Crystal	Space group	Theory	Formation energy from the elements [eV atom⁻¹]
VTcN₄H₄	Pmma, No. 51	DFT (r2SCAN)	-0.50